Simulation summary

HISS predicts that an O vacancy near the interface of orthorhombic HfO2(100) on amorphous SiO2 (5.0 Å into the amorphous SiO2 from interface 1, total charge 0, reaction: Si-Si + H2O → Si-OH + H-Si) (remark: one path at one site in one model; may include a change elsewhere in the stack; the products have a lower arrangement; not checked against measurements) has an energy change from the isolated neutral site and gaseous H2O to the final state of -1.35 eV.